When gaseous IrCp2 (name: bis(cyclopentadienyl)iridium) is calculated with ωB97X-D3(BJ), the shortest Ir-C distance (center to ligand) is 2.212 Å, the longest Ir-C distance (center to ligand) is 2.410 Å and the Cp-Ir-Cp angle is 180 degrees.
When gaseous IrCp(CO)(NMe3) (name: carbonyl(cyclopentadienyl)(trimethylamine)iridium) is calculated with ωB97X-D3(BJ), the shortest Ir-C distance (center to ligand) is 1.816 Å, the longest Ir-C distance (center to ligand) is 2.314 Å, the Ir-N distance is 2.166 Å, the C-Ir-Cp angle is 138 degrees, the C-Ir-N angle is 89 degrees and the Cp-Ir-N angle is 132 degrees.
When gaseous IrCp(py)⁺ (doublet, rearranged, cation of: (cyclopentadienyl)(pyridine)iridium) is calculated with ωB97X-D3(BJ), the shortest Ir-C distance is 2.176 Å and the Ir-N distance is 2.740 Å.
We ran ωB97X-D3(BJ) on gaseous IrCp(CO)(py) (name: carbonyl(cyclopentadienyl)(pyridine)iridium) and found that its shortest Ir-C distance (center to ligand) is 1.824 Å, its longest Ir-C distance (center to ligand) is 2.314 Å, its Ir-N distance is 2.080 Å, its C-Ir-Cp angle is 139 degrees, its C-Ir-N angle is 90 degrees and its Cp-Ir-N angle is 131 degrees.
We ran ωB97X-D3(BJ) on gaseous Ir(C2H4)(CO) (name: carbonyl(ethylene)iridium) and found that its shortest Ir-C distance (center to ligand) is 1.886 Å, its longest Ir-C distance (center to ligand) is 2.192 Å and its C-Ir-C2H4 angle is 165 degrees.
When gaseous Ir(C5Me5)(CO)2 is calculated with PBE0-D3(BJ), the shortest Ir-C distance (centre to ligand) is 1.843 Å, the longest Ir-C distance (centre to ligand) is 2.278 Å, the intrinsic atomic orbital charge on the central Ir is 0.62 e and the Bader charge on the central Ir is 0.53 e.
When gaseous Ir(EtCp)(cod)⁻ (doublet, anion of: (1,5-cyclooctadiene)(ethylcyclopentadienyl)iridium) is calculated with ωB97X-D3(BJ) (remark: the ion is at best metastable), the shortest Ir-C distance (center to ligand) is 2.095 Å, the longest Ir-C distance (center to ligand) is 2.863 Å and the EtCp-Ir-cod angle is 176 degrees.
We ran ωB97X-D3(BJ) on gaseous IrCp(C2H4)2⁻ (doublet, anion of: (cyclopentadienyl)bis(ethylene)iridium) (remark: the ion is at best metastable) and found that its shortest Ir-C distance (center to ligand) is 2.066 Å, its longest Ir-C distance (center to ligand) is 2.784 Å, its C2H4-Ir-C2H4 angle is 100 degrees, its smallest C2H4-Ir-Cp angle is 128 degrees and its largest C2H4-Ir-Cp angle is 131 degrees.